Calculated properties

Task: estimate the r²SCANh result for rhombohedral SrGa$_2$As$_2$O (space group R3m, rhombohedral).
Answer: ΔH$_f$ -1.35 eV/atom

Task: estimate the DFT (r2SCAN) result for monoclinic Pb$_4$Hf$_3$TiO$_{12}$ (space group Pm, monoclinic).
Answer: ΔH$_f$ -2.70 eV/atom

Q: What does DFT (r2SCAN) give for MgO2 (space group Pnnm)?
A: The ΔH$_f$ is -1.84 eV/atom.
In the lab, MgO2 (Pa-3) shows a formation enthalpy of -148.9 kcal/mol (298 K).

Q: What does DFT (r2SCAN) give for hexagonal Ti$_5$Pt$_3$ (space group P6$_3$/mcm, hexagonal)?
A: The ΔH$_f$ is -0.85 eV/atom.

Task: estimate the DFT (r2SCAN) result for monoclinic Ti$_2$GaGe$_3$ (space group C2, monoclinic).
Answer: ΔH$_f$ -0.38 eV/atom

Q: What does DFT (r2SCAN) give for rhombohedral Sn$_5$Te$_6$ (space group R$\bar{3}$m, rhombohedral)?
A: The ΔH$_f$ is -0.25 eV/atom.

Q: What does r²SCAN+rVV10 give for orthorhombic W$_2$Ir$_3$B$_5$ (space group Amm2, orthorhombic)?
A: The ΔH$_f$ is -0.21 eV/atom.

Task: estimate the DFT (r2SCAN) result for tetragonal Sc$_4$NbN$_5$ (space group I4/m, tetragonal).
Answer: ΔH$_f$ -2.02 eV/atom

Q: What does r²SCAN+rVV10 give for triclinic CaGe$_5$(P$_2$Se$_6$)$_3$ (space group P1, triclinic)?
A: The ΔH$_f$ is -0.31 eV/atom.

Task: estimate the DFT (r2SCAN) result for PdPtZn2 (space group P4/mmm).
Answer: ΔH$_f$ -0.62 eV/atom

Q: What does DFT (r2SCAN) give for hexagonal CsHf$_3$Bi$_4$As (space group P6/mmm, hexagonal)?
A: The ΔH$_f$ is -0.39 eV/atom.

Q: What does r²SCAN+rVV10 give for MoO3 (space group P4mm)?
A: The ΔH$_f$ is -2.04 eV/atom.
When MoO3 (Pnma) is measured, the formation enthalpy is -180 kcal/mol.

Q: What does DFT (r2SCAN) give for monoclinic Ca$_4$ZnSi$_7$ (space group C2, monoclinic)?
A: The ΔH$_f$ is -0.44 eV/atom.

Task: estimate the DFT (r2SCAN) result for TiSe (space group P63/mmc).
Answer: ΔH$_f$ -1.26 eV/atom
Measurements on TiSe (phase not stated) find a formation enthalpy of -222 kJ/mol (298.15 K, provisional value, uncertainty 42 kJ/mol, phase homogeneity range uncertain, calorimetry).

Q: What does DFT (r2SCAN) give for BaPb (space group Cmcm)?
A: The ΔH$_f$ is -0.79 eV/atom.
As measured, it has a formation enthalpy of -150 kJ/mol, or -0.7773 eV/atom.

Q: What does DFT (r2SCAN) give for MgAl4S7 (space group F-43m)?
A: The ΔH$_f$ is -1.26 eV/atom.

Task: estimate the r²SCAN+rVV10 result for tetragonal MgZr$_5$Sb$_2$ (space group P$\bar{4}$m2, tetragonal).
Answer: ΔH$_f$ -0.44 eV/atom

Task: estimate the DFT (r2SCAN) result for chalcopyrite cadmium tin phosphide (space group I$\bar{4}$2d, tetragonal).
Answer: ΔH$_f$ -0.18 eV/atom
Experiment gives CdSnP2 (I-42d) a formation enthalpy of -89.8 kJ/mol.

Q: What does DFT (r2SCAN) give for rhombohedral CaMgZr$_3$C$_2$O$_3$ (space group R3m, rhombohedral)?
A: The ΔH$_f$ is -2.19 eV/atom.

Task: estimate the DFT (r2SCAN) result for gamma-copper(I) iodide (space group F$\bar{4}$3m, cubic).
Answer: ΔH$_f$ -0.19 eV/atom
Experimentally, it has a formation enthalpy of -67.8 kJ/mol, or -0.351 eV/atom (marshite, 298 K).

Q: What does r²SCAN+rVV10 give for Ba12CoHf10TaO36 (space group R3m)?
A: The ΔH$_f$ is -3.57 eV/atom.

Q: What does rev-vdW-DF2 give for orthorhombic ZrHI$_3$ (space group Ima2, orthorhombic)?
A: The ΔH$_f$ is -0.77 eV/atom.

Task: estimate the DFT (r2SCAN) result for tetragonal CaLaInO$_2$ (space group I4mm, tetragonal).
Answer: ΔH$_f$ -2.40 eV/atom

Q: What does DFT (r2SCAN) give for cubic Li$_3$Hg (space group Pm$\bar{3}$m, cubic)?
A: The ΔH$_f$ is -0.26 eV/atom.

Task: estimate the hybrid DFT (HSE06) result for tetragonal K$_2$C$_2$ (potassium carbide) (space group I4$_1$/acd, tetragonal).
Answer: ΔH$_f$ 0.25 eV/atom

Q: What does DFT (r2SCAN) give for tetragonal TaWC$_2$ (space group P4/mmm, tetragonal)?
A: The ΔH$_f$ is -0.19 eV/atom.

Q: What does r²SCAN+rVV10 give for orthorhombic SrY$_2$Te$_3$ (space group Immm, orthorhombic)?
A: The ΔH$_f$ is -1.67 eV/atom.

Task: estimate the HSE06+D3 result for hexagonal HfS$_2$ (hafnium disulfide) (space group P6$_3$/mmc, hexagonal).
Answer: ΔH$_f$ -1.54 eV/atom

Task: estimate the DFT (r2SCAN) result for triclinic La$_2$Be$_3$SiB$_4$O$_{14}$ (space group P1, triclinic).
Answer: ΔH$_f$ -3.04 eV/atom

Q: What does DFT (r2SCAN) give for Co3Ni2Pt3Cu (space group C2)?
A: The ΔH$_f$ is -0.08 eV/atom.

Task: estimate the DFT (r2SCAN) result for BaRe2Si2 (space group Fddd).
Answer: ΔH$_f$ -0.10 eV/atom

Task: estimate the hybrid DFT (HSE06) result for tetragonal ordered Ge$_{0.0625}$Si$_{0.9375}$C (space group P$\bar{4}$2m, tetragonal).
Answer: ΔH$_f$ -0.23 eV/atom